Calculated properties

| Compound | Case | Method | Remark | Result |
|---|---|---|---|---|
| B₂H₆ on the aminated (001) surface of monoclinic HfO₂, carrying 3.8 bridging NH₂ and 3.8 bridging OH groups per nm² | 0.95 intact molecules per nm² | r²SCAN+rVV10 | the surface is metastable, as it has a lower form | q_ads (Bader, net) -0.01 e; change in vacuum level on adsorption -0.03 eV |
| AlI3 adsorbed on Al-terminated γ-TiAl(110) precovered with 8.8 CH3 per nm² | 1.37 nm² surface supercell | rev-vdW-DF2 | the surface itself rearranges; an adsorbed state may be short-lived; it may split as it lands; the layer has a lower arrangement that the search missed; the search may have missed a lower arrangement of the layer; may include a further rebuilding of the surface; the layer is metastable | total net Bader charge summed over the adsorbate atoms -0.78 e; change in work function due to adsorption 0.39 eV; wavenumber of the stiffest harmonic adsorbate mode 323 cm-1 |
| chd adsorbed on Ru(0001) precovered with 1.3 dmbd per nm² | 1.59 nm² cell, chd: 1,3-cyclohexadiene, dmbd: 2,3-dimethylbutadiene | rev-vdW-DF2 | - | total net Bader charge summed over the adsorbate atoms -0.40 e; change in work function due to adsorption -0.43 eV; wavenumber of the stiffest harmonic adsorbate mode 3030 cm-1 |
| ZrCl₄ on the (111) face of fluorinated bixbyite In₂O₃ with 10.1 F/nm² | 0.56 intact molecules per nm² | r²SCAN+rVV10 | one of several forms of this termination; a bond of the surface opens | q_ads (Bader, net) 0.16 e; change in vacuum level on adsorption 0.49 eV |
| octafluorocyclobutane adsorbed on Si(111), with one Cl on each top Si atom | coverage 0.87 per nm², intact | r²SCAN+rVV10 | - | q_ads (Bader, net) -0.02 e; change in vacuum level on adsorption -0.01 eV |
| SiH3(NMe2) adsorbed on Pt(111), with a quarter layer of O in fcc hollows (2×2) | 0.94 intact molecules per nm² | r²SCAN+rVV10 | at best metastable, as a reacted form is lower in r2SCAN+rVV10 | q_ads (Bader, net) 0.29 e; adsorbate-induced work function change -1.15 eV |
| O₃ on β-Si₃N₄(0001) with 6.0 Cl and 6.0 NH per nm² | 0.67 intact molecules per nm² | r²SCAN+rVV10 | at best metastable, as a reacted form is lower in r2SCAN+rVV10 | q_ads (Bader, net) -0.05 e; change in vacuum level on adsorption -0.08 eV |
| NH₂NH* on Ir(211) at an acac precoverage of 1.6 nm⁻² | 1.82 nm² cell, acac: acetylacetonate | rev-vdW-DF2 | the layer rearranges into a higher form than its reference, and a lower one may exist; the layer has a lower arrangement that the search missed; the search may have missed a lower arrangement of the layer | total net Bader charge summed over the adsorbate atoms -0.07 e; change in work function due to adsorption -0.26 eV; wavenumber of the stiffest harmonic adsorbate mode 3348 cm-1 |